Calculated properties

bare tungsten(110), reaction Mo(cht)(CO)3 → Mo(cht)(CO)2* + CO* (Mo(cht)(CO)3 = tricarbonyl(cycloheptatriene)molybdenum) at a full inhibitor layer of ethanol (bound by EtOH → C2H5O* + ½ H2; 6.7 per nm²), in-plane cell area 1.48 nm² by r2SCAN+rVV10 (remark: not checked against measurements; a higher saddle may lie on the way; other bonds change too; the inhibitors move aside, over an unknown barrier; the top is only an upper limit; the top may be a constrained point on the way into the layer) → E_TS relative to the separated reactants 2.74 eV, shift of the transition-state energy by the inhibitor, inhibited less uninhibited surface, each at its best site 8.81 eV
a-HfO2 (6.7 OH/nm²), reaction HfCl4 → HfCl3* + Cl* at a full inhibitor layer of butyl(dimethylamino)dimethylsilane (bound by SiMe2(nBu)(NMe2) + H* → SiC6H15* + C2H7N; 2.5 per nm²), lateral cell area 1.19 nm², under 10 Pa of gas by transition-state theory on rev-vdW-DF2//r2SCAN+rVV10 (remark: not checked against measurements; from a constrained structure, not a true saddle; in the adsorbed product the ligand only bridges to the surface; one patch of a glass that a learned potential made; other bonds change too; the top may be a constrained point on the way into the layer; the top of the way in, as none of the reaction's own was located; with estimated vibrations) → log10 of the net rate per site in s⁻¹ at 150 °C, ignoring competing reactions -15.4, log10 of the net rate per site in s⁻¹ at 250 °C, ignoring competing reactions -12.8, log10 of the net rate per site in s⁻¹ at 350 °C, ignoring competing reactions -11.0